ludwigite-type Cu2GaO2(BO3) by Meep, on r2SCAN+U with the gap of HSE06 -> wire-grid extinction ratio at 248 nm 7.0 dB, wire-grid transmittance at 248 nm 75 %